compound; system; functional; remark; free-surface segregation energy from a substitutional site in bulk NiAl (negative if bound) (solute on the NiAl fracture surface) [eV]
Mo substitution for Al at the coincidence-lattice interface between NiAl(110) and O-terminated α-quartz SiO2(0001); one solute per 1.74 nm² of interface, lattice-matched at 15:8 surface cells with a 30° twist, mismatch strain of 2.9% and 0.8% taken up by SiO2; r2SCAN meta-GGA; "not checked against measurements; an idealized interface, with no sites tried inside the SiO2; the partner has distorted; the conductor would break within itself first; the fracture surfaces are metastable; the bare oxygen-rich face may have a lower form"; -0.70